Computed values

compound, space group, functional, remark, calculated band gap [eV], observed
KScTe₄, "P4/nbm, #125", DFT-HSE06, -, 0.41, -
Ruddlesden–Popper NaLaTiO₄, -, DFT-HSE06, -, 4.25, -
CoNi2ZnGe, R3m, DFT-r2SCAN, -, 0.00, -
Rb₂LiVS₄, "Fddd, #70", GW (G0W0@HSE06), -, 3.46, -
CsBi₂CuS₄, "C2/m, #12", r²SCAN+rVV10, -, 1.08, -
chalcopyrite BeSiN₂, -, r²SCANh, -, 4.93, -
InAlP₂, "I4̄2d, #122", r²SCANh, -, 2.45, "Al0.5In0.5P (alloy, F-43m): smallest direct gap 2.61 eV (film, 6e+17 carriers per cm³, p-type cladding layer in laser structure, photoreflectance)"
Nd₂NiO₄, "I4/mmm, #139", r²SCAN+U, 4f levels left out, 1.52, -